| compound | space group | system | functional | remark | result | observed |
|---|---|---|---|---|---|---|
| LaOsSbO6 | P312 | - | r2SCAN | - | volume per atom 14.0 Å^3/atom | - |
| C26H26Cl2N2S3 | P-1 | - | DSH | - | calculated smallest direct gap 2.086 eV | - |
| La2YAlO6 | R-3 | - | SevenNet-0 (machine-learned potential) | - | K_0 132 GPa | - |
| Fe2Co3 | P3m1 | uniaxially strained by -2% along [0001] | PBEsol+DMFT | - | largest long-lived d-shell local moment in the paramagnetic state 1.190 μB; largest instantaneous d-shell moment m_inst 2.149 μB; mass enhancement factor 2.093 | - |
| NaInSe2 | I-42d | - | HSE06 | - | calculated band gap 2.43 eV | - |
| V5S8 | C2/m | - | HSE06 | - | magnetization M 0.69 μ_B/atom | - |
| InGaAl6As8 | Cm | - | WC | - | calculated smallest direct gap 1.016 eV | - |
| Y2SeO6 | I-42m | (110) biaxial strain, ε_∥ = -3%, ε_⊥ = 0 | HSE06+BSE | - | E_b^exc of the direct-exciton ground state 1.161 eV; real part of the complex refractive index at 589 nm with excitonic effects 1.978 | - |
| Ti7InN2 | Fm-3m | - | r2SCAN | - | crystal density 5.463 g/cm^3; avg. NN distance r_NN 2.259 Å; a-axis lattice constant 8.345 Å; avg. NN distance at the In site (12 neighbors) 2.950 Å | - |
| Ga2Al2NAs3 | P-4m2 | (001) biaxial strain, ε_∥ = +2.25%, ε_⊥ = 0 | GAM | - | 50th-percentile optical transition energy 4.230 eV | - |
| MnGa2Al6 | P-62m | -1% uniaxial strain along [0001] | r2SCAN | - | a-axis lattice constant 7.128 Å; unit-cell parameter c 3.128 Å; crystal density 4.299 g/cm^3; avg. NN distance r_NN 2.530 Å; shortest Ga–neighbor distance in the first coordination shell 2.667 Å; maximum first-shell Ga–neighbour separation r_max 2.771 Å | - |
| TaVS5 | P-1 | - | PET-OMAD-S (machine-learned potential) | without LO-TO splitting | highest-frequency Γ mode without LO–TO splitting 442 cm^-1 | - |
| Cu2IrAl3 | P4/mmm | - | LDA+SOC | - | electronic density of states near the Fermi level (within about 0.2 eV) 0.324 states/eV per atom | - |
| YRu3AlP | P-6m2 | - | PET-OMat-S (machine-learned potential) | - | volume per atom 16.4 Å^3/atom | - |
| Fr2Pt2Br3Cl3 | R-3m | - | PBEsol | doubtful: a missing or small moment may come from starting with too little spin, or none | electronic density of states near the Fermi level (within about 0.2 eV) 0.245 states/eV per atom | - |
| C7H11NO5 | P-1 | -2% uniaxial strain along [010] | rVV10 | doubtful | electron effective mass m* 8.16 m0 | - |
| GdC2 | C2/m | - | r2SCAN+SOC | - | electronic density of states near the Fermi level (within about 0.2 eV) 0.092 states/eV per atom; largest local spin magnetic moment μ_spin 6.767 μB; maximum absolute site-resolved orbital moment m_orb 0.005 μB | - |
| Cd3Hg2ZnTe6 | P3m1 | - | HSEsol | - | calculated smallest direct gap 0.749 eV | - |
| YbPt5 | P6/mmm | +2.4% uniaxial strain along [0001] | r2SCAN | doubtful: two programs disagree under PBEsol | electronic density of states near the Fermi level (within about 0.2 eV) 0.594 states/eV per atom; energy relative to the unstrained structure 9.939 meV atom⁻¹ | - |
| InAl4Sb5 | Imm2 | - | OFR2 | doubtful: it includes the strain energy of another functional's geometry | heat of formation -0.21 eV/atom | - |
| Rb2Sc2Bi2Se | I4/mmm | - | PET-OMat-S (machine-learned potential) | - | heat of formation -0.84 eV/atom | - |
| C18H14O2S2 | P-1 | at 4 GPa | MGGAC | - | electron effective mass m* 0.81 m0 | - |
| MnFe2Co | I4/mmm | - | r2SCAN | - | magnetization M 2.55 μ_B/atom | - |
| Pb2SnS2Te | P3m1 | - | r2SCAN | - | heat of formation -0.51 eV/atom | - |
| Pt8Al | I4/mmm | ε = -3% along [001], all other strain components zero | vdW-DF-C09 | - | electronic density of states near the Fermi level (within about 0.2 eV) 0.877 states/eV per atom; energy relative to the unstrained structure 14.78 meV atom⁻¹; uniaxial tensile stress (negative in compression) -11.03 GPa | - |
| NbO | Pm-3m | uniaxially strained by -1.5% along [111] | r2SCAN | - | a-axis lattice constant 4.209 Å; crystal density 7.277 g/cm^3; avg. NN distance r_NN 2.105 Å; shortest O–neighbor distance in the first coordination shell 2.105 Å; maximum first-shell O–neighbour separation r_max 2.105 Å; average lateral strain 0.452 % | unstrained NbO (cubic, Pm-3m): a = 4.211 Å, density 7.3 g/cm³ (theoretical density) |
| In2AlGaSe4 | P1 | - | HSE06 | - | calculated smallest direct gap 1.301 eV; 50th-percentile optical transition energy 3.930 eV | - |
| Zr2Sn | P4/nmm | - | r2SCAN | - | C33 212.7 GPa; C44 45.69 GPa; Poisson's ratio from the Hill-averaged bulk and shear moduli 0.343 | - |
| BePbN2 | I-42d | - | MACE-MPA-0 (machine-learned potential) | - | K_0 156 GPa | - |
| Hf2ZrVN4 | Pmmm | - | HSE06 | - | electronic density of states near the Fermi level (within about 0.2 eV) 0.193 states/eV per atom; spin polarization near the Fermi level -15.90 %; arithmetic mean of the Voigt and Reuss shear moduli 173.5 GPa; Young's modulus E in the Hill approximation 426.3 GPa; largest local spin magnetic moment μ_spin 2.094 μB; Poisson's ratio from the Hill-averaged bulk and shear moduli 0.229 | - |
| Hf2TiCrN4 | Imma | - | HSE06 | - | largest local spin magnetic moment μ_spin 2.554 μB | - |
| Sc3Ru4Sb | R-3m | - | r2SCAN | - | volume per atom 16.3 Å^3/atom | - |